First-principles data

r2SCAN gives Mg2(SeO3)F2 in Pnma a mean Bader charge (Mg) of 1.79 e, a mean Bader charge (Se) of 2.12 e, a mean Bader charge (O) of -1.29 e and a mean Bader charge (F) of -0.91 e. r2SCAN predicts that Tm2Au2Sn in P4_2/mnm, #136 has a resistivity times mean free path along worst axis of 40.9 ×10⁻¹⁶ Ω m². r2SCAN+rVV10 gives C17H17N3O2S in P2_1, #4 a mean Bader basin volume (C) of 11.1 Å³, a mean Bader basin volume (H) of 6.7 Å³, a mean Bader basin volume (O) of 18.4 Å³, a mean Bader basin volume (N) of 14.5 Å³ and a mean Bader basin volume (S) of 7.0 Å³. r2SCAN with spin–orbit coupling predicts that C13H16N4OS in P-1, #2 has a valence spin splitting of 0.00 meV, a valence spin splitting coefficient α of 0.00 eV Å, a conduction spin splitting of 0.00 meV and a conduction spin splitting coefficient α of 0.00 eV Å. r2SCAN predicts that Sc4HfIn5 in P4/mmm has a field gradient Vzz (Hf) of 14.8 ×10²¹ V/m², a field gradient's asymmetry (Hf) of 0.00, a quadrupole coupling size (Hf) of 1208 MHz and a highest NQR line (Hf) of 259 MHz. r2SCAN+rVV10 predicts that Ta2W2O11 in R-3m, #166 has a field gradient Vzz (Ta) of 4.00 ×10²¹ V/m², a field gradient's asymmetry (Ta) of 0.00, a quadrupole coupling size (Ta) of 307 MHz, a highest NQR line (Ta) of 65.7 MHz, a field gradient Vzz (W) of -4.57 ×10²¹ V/m² and a field gradient's asymmetry (W) of 0.00. r2SCAN+rVV10 gives HgInBr in P4/nmm a unscreened plasma energy of free electrons of 2.92 eV, a least unscreened plasma energy over polarisations of 0.37 eV, a lowest plasmon of 9.93 eV, an interband onset of 0.55 eV, a sunlight absorbed by an opaque piece of 64 % and a daylight through a 10 nm film of 46 %. r2SCAN+rVV10 predicts that C14H40N12O12Pt2 in P-1, #2 has a volume of 8.3 Å³ per atom. r2SCAN+U predicts that ramsdellite MnO2 has a hole mass (along c) of 2.5 m_e, a hole mass (along b) of 4.1 m_e and a hole mass (along a) of 5.6 m_e. r2SCAN predicts that BaCl2·2H2O in P2_1/c, #14 has an electrons per atom (filled shells, Ba 5p) of 6.0, a band centre from the valence band top (filled shells, Ba 5p) of -10.09 eV, an electrons per atom (filled shells, O 2p) of 5.1, a band centre from the valence band top (filled shells, O 2p) of -3.76 eV, an electrons per atom (filled shells, H 1s) of 0.4 and a band centre from the valence band top (filled shells, H 1s) of -6.49 eV. r2SCAN shifted to the HSE06 gap gives HgCr(SeO4)2 in C2/m, #12 a calculated onset above band gap of 0.34 eV, an onset of direct absorption at 10 per μm of 1.56 eV, a direct absorption at 589 nm of 0.00 per μm and an efficiency of an ideal solar cell 0.5 μm thick by direct absorption of 14.6 %. r2SCAN gives CuAu2ZnGa in P2_1/m, #11 an interband ε2 (0.5 eV) of 105, an interband ε2 (0.75 eV) of 73, an interband ε2 (1 eV) of 59, an interband ε2 (1.25 eV) of 39, an interband ε2 (1.5 eV) of 31 and an interband ε2 (2 eV) of 20. r2SCAN predicts that Sr4Cu3Zn in Pmm2, #25 has a unscreened plasma energy of free electrons of 3.77 eV, a least unscreened plasma energy over polarisations of 2.80 eV, a lowest plasmon of 5.56 eV, a plasmonic quality −ε1/ε2 at 633 nm of 0.94, a sunlight absorbed by an opaque piece of 34 % and a daylight through a 10 nm film of 46 %. r2SCAN gives TlY3O6 in R-3 an energy above hull of 30 meV/atom, a cohesive energy of 6.22 eV/atom, a density of 6.29 g/cm³ and a formation energy with spin-orbit coupling of -3.060 eV/atom. r2SCAN predicts that AcGaZrO5 in C2/c has a nearest neighbours (Ga–O) of 1.85 Å, a nearest neighbours (Zr–O) of 2.02 Å and a nearest neighbours (Ac–O) of 2.44 Å. r2SCAN predicts that ZrTa2NbB4 in Pmm2, #25 has a volume of 11.8 Å³ per atom.